InAsSe (space group Pnma), electrons by HSE06 + spin-orbit coupling => Seebeck coefficient at 900 K (doping 1e+18 per cm³) -517 μV/K, Seebeck coefficient at 900 K (doping 1e+19 per cm³) -322 μV/K, Seebeck coefficient at 900 K (doping 1e+20 per cm³) -148 μV/K
Na2SeO4 (space group Fddd), electrons by HSE06 + spin-orbit coupling => Seebeck coefficient at 900 K (doping 1e+18 per cm³) -551 μV/K, Seebeck coefficient at 900 K (doping 1e+19 per cm³) -354 μV/K, Seebeck coefficient at 900 K (doping 1e+20 per cm³) -169 μV/K
CuYOSe (space group P4/nmm, No. 129), electrons as charge carriers by r²SCAN + spin-orbit coupling => Seebeck coefficient at 900 K (doping 1e+18 per cm³) -502 μV/K, Seebeck coefficient at 900 K (doping 1e+19 per cm³) -308 μV/K, Seebeck coefficient at 900 K (doping 1e+20 per cm³) -153 μV/K, Seebeck coefficient at 900 K (doping 1e+21 per cm³) -125 μV/K
CaAu2S4O16 (space group C2/m, No. 12), electrons as charge carriers by r²SCAN + spin-orbit coupling (remark: The electrons are so heavy that they may hop rather than move in bands, which the calculation assumes) => Seebeck coefficient at 900 K (doping 1e+18 per cm³) -824 μV/K, Seebeck coefficient at 900 K (doping 1e+19 per cm³) -626 μV/K, Seebeck coefficient at 900 K (doping 1e+20 per cm³) -427 μV/K, Seebeck coefficient at 900 K (doping 1e+21 per cm³) -228 μV/K
ZnH2C4O4 (space group C2/c, No. 15), electrons as charge carriers by HSE06 + spin-orbit coupling => Seebeck coefficient at 900 K (doping 1e+18 per cm³) -793 μV/K, Seebeck coefficient at 900 K (doping 1e+19 per cm³) -595 μV/K, Seebeck coefficient at 900 K (doping 1e+20 per cm³) -396 μV/K, Seebeck coefficient at 900 K (doping 1e+21 per cm³) -197 μV/K
stannite-type CdCu2GeTe4, valence-band holes by r²SCAN + spin-orbit coupling (remark: The undoped crystal's own electrons and holes change the coefficient by 10 μV/K or more up to 10¹⁹ per cm³ at 300 K, up to 10²⁰ at 600 K and up to 10²⁰ at 900 K, and the second set's often at heavier doping and lower temperature too. Those values, of which some even have their sign reversed, hang on the gap, and on giving electrons and holes the same relaxation time. r2SCAN usually makes a gap too narrow. HSE06 gives these bands a gap of 0.48 eV) => Seebeck coefficient at 900 K (doping 1e+18 per cm³) -25 μV/K, Seebeck coefficient at 900 K (doping 1e+19 per cm³) -7 μV/K, Seebeck coefficient at 900 K (doping 1e+20 per cm³) 122 μV/K, Seebeck coefficient at 900 K (doping 1e+21 per cm³) 95 μV/K
scheelite-type ZnCaF4, valence-band holes by r²SCAN + spin-orbit coupling (remark: The holes are so heavy that they may hop rather than move in bands, which the calculation assumes) => Seebeck coefficient at 900 K (doping 1e+18 per cm³) 903 μV/K, Seebeck coefficient at 900 K (doping 1e+19 per cm³) 705 μV/K, Seebeck coefficient at 900 K (doping 1e+20 per cm³) 506 μV/K, Seebeck coefficient at 900 K (doping 1e+21 per cm³) 307 μV/K
TaScS4 (space group P2/m, No. 10), valence-band holes by HSE06 + spin-orbit coupling => Seebeck coefficient at 900 K (doping 1e+18 per cm³) 16 μV/K, Seebeck coefficient at 900 K (doping 1e+19 per cm³) 407 μV/K, Seebeck coefficient at 900 K (doping 1e+20 per cm³) 297 μV/K, Seebeck coefficient at 900 K (doping 1e+21 per cm³) 122 μV/K
YLa4N5 (space group I4, No. 79), electrons as charge carriers by r²SCAN + spin-orbit coupling (remark: The undoped crystal's own electrons and holes change the coefficient by 10 μV/K or more up to 10¹⁸ per cm³ at 600 K and up to 10¹⁹ at 900 K, and the second set's often at heavier doping and lower temperature too. Those values hang on the gap, and on giving electrons and holes the same relaxation time. r2SCAN usually makes a gap too narrow. HSE06 gives these bands a gap of 0.92 eV) => Seebeck coefficient at 900 K (doping 1e+18 per cm³) -155 μV/K, Seebeck coefficient at 900 K (doping 1e+19 per cm³) -230 μV/K, Seebeck coefficient at 900 K (doping 1e+20 per cm³) -146 μV/K
CsPdCl3 (space group Ibam), electrons by HSE06 + spin-orbit coupling => Seebeck coefficient at 900 K (doping 1e+18 per cm³) -761 μV/K, Seebeck coefficient at 900 K (doping 1e+19 per cm³) -562 μV/K, Seebeck coefficient at 900 K (doping 1e+20 per cm³) -364 μV/K, Seebeck coefficient at 900 K (doping 1e+21 per cm³) -161 μV/K
kalsilite (AlKSiO4) (space group P63, No. 173), valence-band holes by r²SCAN + spin-orbit coupling => Seebeck coefficient at 900 K (doping 1e+18 per cm³) 832 μV/K, Seebeck coefficient at 900 K (doping 1e+19 per cm³) 633 μV/K, Seebeck coefficient at 900 K (doping 1e+20 per cm³) 435 μV/K, Seebeck coefficient at 900 K (doping 1e+21 per cm³) 236 μV/K
InTaO4 (indium tantalate) (space group C2/m, No. 12), valence-band holes by r²SCAN + spin-orbit coupling => Seebeck coefficient at 900 K (doping 1e+18 per cm³) 835 μV/K, Seebeck coefficient at 900 K (doping 1e+19 per cm³) 636 μV/K, Seebeck coefficient at 900 K (doping 1e+20 per cm³) 438 μV/K, Seebeck coefficient at 900 K (doping 1e+21 per cm³) 245 μV/K